Within r²SCAN+rVV10, Mn3AgRbSe4 [#35] is found to have a ΔHf of -0.89 eV atom⁻¹. monoclinic InSe [C2/m] was studied in rev-vdW-DF2, where its magnetic moment per atom equals 0.00 μB/atom. manganese sesquioxide (Mn2O3) [#9] (element: Mn) was studied in PBEsol+U+V (U and V by linear response), where its largest atomic magnetic moment from PBEsol+U+V equals 3.54 Bohr magnetons. Within r2SCAN, Mg2CdSb2 [P3m1] is found to have a calculated energy gap of 0.13 eV. Within r2SCAN, Ag4Cs3Te3Cl [#187] is found to have a mean atomic volume of 39.7 Å^3/atom. LaNi2 [P6/mmm] was studied in PBE, where its ΔHf equals -0.32 eV atom⁻¹. In the lab, LaNi2 (phase not stated) shows a formation enthalpy of -59.9 kJ/mol, or -0.207 eV/atom. Within r2SCAN, Pt7Eu3B2 [#166] is found to have a modulus of rigidity of 68 GPa and a modulus of elasticity in tension of 177 GPa. WAg2Te4 [#121] was studied in r²SCAN+rVV10, where its ΔHf equals 0.03 eV atom⁻¹.